Simulation summary

formula & space group & method & real dielectric function ε_1(633 nm) & absorptive part ε_2 of the complex permittivity for 633 nm light \\
\hline
Nb2CrFe & P4/mmm & r2SCAN & 4.7 & 30 \\
AuTe2I & Pmma & r2SCAN+rVV10 & -0.52 & 18 \\
PrAlGe & I41md & r2SCAN & 1.9 & 20 \\
TiV2 & I4/mmm & r2SCAN & 4.7 & 19 \\
ZrRhZnIn & F-43m & r2SCAN & 6.0 & 17 \\
Sc2ZrSi2 & P4/mbm & r2SCAN & 3.2 & 14 \\
NaTlAu2Te2 & P-3m1 & r2SCAN+rVV10 & 12 & 5.6 \\
MgAgInSn & Cm & r2SCAN & -6.0 & 33 \\
Ca8Mg2Sn & Immm & r2SCAN & -5.8 & 8.4 \\
HfIrPtZn & I-4m2 & r2SCAN & 11 & 19 \\
PtCd4 & Im-3m & r2SCAN & -18 & 29 \\
HfNi4Ga3 & P4/mmm & r2SCAN & 4.2 & 14 \\
Sc2ZrZnC & P4/mmm & r2SCAN & 9.8 & 12 \\
silver(II,III) oxide & P21/c & r2SCAN & 12 & 11 \\
Mg3AgGa & C2/m & r2SCAN & -28 & 25 \\
TaPd2Cu2 & C2/m & r2SCAN & 3.7 & 26 \\
BaCu2Al5 & Immm & r2SCAN & 3.8 & 36 \\
MgFeAs & P4/nmm & r2SCAN & 15 & 16 \\
Sr3Mg2Ag4 & C2/m & r2SCAN & -13 & 11 \\
La2NiGe & P21/m & r2SCAN & 3.3 & 16 \\
Ca2PtGe3 & Fmmm & r2SCAN & 12 & 12 \\
Fe7Zn & I4/mmm & r2SCAN & -2.9 & 16 \\
Sc2MgPd4Sn & R-3m & r2SCAN & -3.4 & 6.5 \\
Ti2NbN & R-3m & r2SCAN & 2.4 & 20 \\